Calculations on the recoil ejection of HF from the surface of clean Ge(100)-p(2×2) (buckled dimers) + 6.3 HF/nm² (0 K, 1.28 nm² cell, one trajectory, 1.415 eV kick of HF as one unit along the outward surface normal, not covalently bound, F outermost) with r2SCAN molecular dynamics (remark: may be off, as the trajectory didn't conserve energy well) yield a magnetic moment summed over the atomic spheres of the HF at 136.3 fs of 0.00 μB, a magnetic moment summed over the atomic spheres of the HF at 163.3 fs of 0.00 μB and a magnetic moment summed over the atomic spheres of the HF at 191.8 fs of 0.00 μB.